Task: estimate the r2SCAN+rVV10 result for Pb11In6SnTe12I6 (space group No. 3).
Answer: bulk modulus 29 GPa